hexagonal Ru(10-11) on cubic C(100) | r2SCAN+rVV10 | shortest interfacial contact distance 1.95 Å | interface dipole -0.510 eV